According to DFT (r2SCAN), double perovskite La2MgGeO6 (600 K) has a median free path (heat carriers) of 1.2 nm, a median speed (heat carriers) of 2.5 km/s and a median lifetime (heat carriers) of 0.72 ps.
According to r2SCAN+rVV10, Ag3NbSe4 (space group P-43m) (at 300 K) has a cubic forces at classical thermal displacements percent of harmonic of 20, a four phonon percent of heat carrying phonons scattering of 35 and a tunnelling percent of conductivity of 4.
According to r2SCAN+rVV10, Ba2CaGa2As4 (space group #12) (300 K) has a frequency below which heat is carried (50%) of 42 cm-1 and a frequency below which heat is carried (90%) of 98 cm-1.
At the hybrid DFT (HSE06) level, Ba4In2O7 (space group #63) shows an electronic permittivity of 3.83, a refractive index of 1.96, a birefringence of 0.005, a reflectance below the gap of 0.105 and an electronic polarisability of 28.1 Å³ per formula unit.